First-principles data

P hopping along O-Si⁴⁺-O at a Si(110)/SiO2 interface, model C (around 5: Si-O-Si 129° and 154°) at +2.4% strain
functional: HSE06 (VASP, on relaxed structures, force limit: 0.02)
defect formation energy E_form, taking the atom in crystalline silicon as the reference: 2.95 eV
site energy difference (final site minus initial site): -0.499 eV

single C atom hopping along the O–Si⁴⁺–O linkage around site no. 32 (θ(Si–O–Si) = 157°, 152°) at the model B Si(001)–SiO2 interface subjected to +4.0% strain
functional: HSE06 (VASP, on relaxed structures)
defect formation energy E_form, taking the atom in crystalline silicon as the reference: 3.73 eV
site energy difference (final site minus initial site): 0.478 eV

Pb migration along C–O–Si⁴⁺ (C on a Si³⁺ site) at the Si(001)/SiO2 interface (model A, across bridge 4, Si–O–Si angle 131°)
functional: PET-MAD (a learned potential)
defect formation energy E_form, taking the atom in crystalline silicon as the reference: 1.52 eV
site energy difference (final site minus initial site): 2.59 eV

Tl hopping along Si¹⁺-O-Si⁴⁺ at a Si(110)/SiO2 interface, model A (across 33: Si-O-Si 160°) at -4.5% strain
functional: PET-MAD (a learned potential)
defect formation energy E_form, taking the atom in crystalline silicon as the reference: 0.997 eV
site energy difference (final site minus initial site): 3.54 eV

a-SiO2 (model C, ε = +2.0%) with O hopping via Ge-BH-Si⁴⁺ across site 46 (Ge substituting for Si⁴⁺, BH for O, θ(Si-O-Si) = 162°)
functional: HSE06
remark: the structure didn't stay intact
defect formation energy E_form, taking the atom in crystalline silicon as the reference: 0.274 eV
site energy difference (final site minus initial site): -1.61 eV

interfacial Sb in -7.0%-strained Si(111)/SiO2 (hop path Si⁰→Si³⁺→O, model A, entry #13: r(Si–Si) = 2.34 Å, θ(Si–O–Si) = 133°)
functional: PET-MAD (a learned potential)
defect formation energy E_form, taking the atom in crystalline silicon as the reference: 3.68 eV
site energy difference (final site minus initial site): 1.47 eV

Si hopping along Si⁰-Si²⁺-O at a rough Si(001)/SiO2 interface (entry 27: Si-Si 2.45 Å, Si-O-Si 142°) at +1.0% strain
functional: r²SCAN (VASP, relaxed, arrangements: 3)
defect formation energy E_form, taking the atom in crystalline silicon as the reference: 2.66 eV
site energy difference (final site minus initial site): -0.389 eV

interfacial Pb in +4.2%-strained Si(001)/SiO2 (hop path Si⁰→Si³⁺→O, model A, entry #5: r(Si–Si) = 2.33 Å, θ(Si–O–Si) = 131°)
functional: HSE06 (VASP, on a learned potential's structure)
defect formation energy E_form, taking the atom in crystalline silicon as the reference: 2.19 eV
site energy difference (final site minus initial site): 1.26 eV

As migration along the Si⁰–Si²⁺–O path at the Si(111)/SiO2 interface under -2.0% strain (model A, entry 8, Si–Si distance 2.41 Å, Si–O–Si angle 130°)
functional: PET-MAD (a learned potential)
defect formation energy E_form, taking the atom in crystalline silicon as the reference: 2.54 eV
site energy difference (final site minus initial site): 1.20 eV

Si hopping along Si⁰-Ge(for Si²⁺)-O at a Si(110)/SiO2 interface, model D (entry 25: Si-Si 2.35 Å, Si-O-Si 134°)
functional: HSE06 (VASP, on a learned potential's structure)
defect formation energy E_form, taking the atom in crystalline silicon as the reference: 2.55 eV
site energy difference (final site minus initial site): 0.101 eV

atom of germanium migrating across linkage 12 (Si²⁺-O-Si³⁺, bond angle of 134 degrees) in model D of the interface between Si(110) and SiO2
functional: HSE06
defect formation energy E_form, taking the atom in crystalline silicon as the reference: 3.71 eV
site energy difference (final site minus initial site): 0.236 eV
energy barrier for the hop: 0.765 eV

elementary diffusion step of Ge across the O–Zn–O unit, with Si(IV) replaced by Zn, at the SiO2-on-Si(001) boundary (structural model A, around site 8, 134° and 125° Si–O–Si bridges)
functional: PET-MAD (a learned potential)
defect formation energy E_form, taking the atom in crystalline silicon as the reference: -1.92 eV
energy barrier for the hop: 0 eV

Bi migration along Ge–O–Si⁴⁺ (Ge replacing Si³⁺) at the Si(111)/SiO2 interface under -3.8% strain (model A, across bridge 33, Si–O–Si angle 149°)
functional: HSE06
defect formation energy E_form, taking the atom in crystalline silicon as the reference: 1.70 eV
site energy difference (final site minus initial site): 5.60 eV

O migration along Si³⁺–CH2–Ge (CH2 substituting for O and Ge for Si⁴⁺) in model A of the Si(001)/SiO2 interface (crossing 1, Si–O–Si angle 118°)
functional: PET-MAD (a learned potential)
defect formation energy E_form, taking the atom in crystalline silicon as the reference: 1.22 eV
energy barrier for the hop: 2.00 eV

S hopping along O-Si⁴⁺-S(for O) in amorphous SiO2, model A (around 144: Si-O-Si 174° and 131°)
functional: HSE06
defect formation energy E_form, taking the atom in crystalline silicon as the reference: 2.41 eV
site energy difference (final site minus initial site): -2.36 eV
energy barrier for the hop: 0.113 eV

B atom hopping along the Si³⁺-O-Si³⁺ bridge at site 21 in model E of the SiO2/Si(110) interface (Si-O-Si angle 139°)
functional: HSE06
defect formation energy E_form, taking the atom in crystalline silicon as the reference: 3.14 eV
site energy difference (final site minus initial site): -0.170 eV